Crystal	Symmetry	System	Theory	Remark	Result	experiment
K₄CdAsP	R3m	-	r2SCAN	-	formation energy -0.51 eV/atom	-
LiInTe2	P3m1	(11-20) surface, 6.8 Å film	PBEsol	-	ionization potential 5.44 eV	-
TaMoS₂Se₂	R3m	antimony at the selenium position (next to 3 Mo), substitution level 1/8	PBE+D3(BJ)	-	substitution energy 1.62 eV	-
antifluorite Mg2Ge	Fm-3m	(111) surface, 11.0 Å film	rSCAN	-	electron affinity 2.66 eV	-
ordered Ga₀.₅Al₀.₅N	Pmc2₁	neutral vacancy on the aluminum sublattice, 32-atom supercell, referenced to the pure elements	PBE	doubtful: it includes the strain energy of another functional's geometry	formation energy 9.10 eV	-
Rb₂PbCl₆	Fm-3m	-	HSEsol	-	computed widest gap near the Fermi level 3.393 eV; computed gap between filled and empty levels 2.358 eV	-
zincblende SnC	-	(110) surface, hydrogen-terminated film, 5.4 Å thick	LDA	-	ionization potential 4.85 eV	-
CdNiO₂	R-3m	-	PBEsol	-	lattice constant a 3.120 Å; lattice constant c 15.38 Å	-
mohite (Cu₂SnS₃)	-	(010) surface, film thickness 5.8 Å	PBE	doubtful: the gap is so narrow that the bands may be crossed or inverted	computed smallest direct gap 0.250 eV	-
half-Heusler ScPdSb	-	(110) surface, film thickness 6.7 Å	BLYP	doubtful: it includes the strain energy of another functional's geometry	surface energy 0.84 J/m2	-
rutile WO₂	P4₂/mnm	(100) surface, film thickness 9.9 Å	PBEsol	-	work function 5.97 eV	WO2 (P21/c): work function 4.95 eV
AlCu2InO4	P-3m1	neutral In vacancy, 32-atom cell	PBE+U+D3	-	net spin moment of the cell 3 μB; largest spin moment on one atom 0.254 μB	-
HfTiN	Pmn2₁	-	LDA	-	computed band gap 0.00 eV	-
MnSb	P6₃/mmc	chromium at the manganese position, substitution level 1/16	PBEsol	-	substitution energy 0.24 eV	-
La₂Al₂I	P6₃/mmc	neutral vacancy on the iodine sublattice, supercell of 30 atoms	r2SCAN	-	mean outward shift of the defect site's first shell of neighbours -0.057 Å; largest shift of a host atom 0.061 Å	-
InGa5As6	P31m	(10-10) surface, 12.1 Å film	HSE06@PBE	-	ionization potential 5.41 eV	-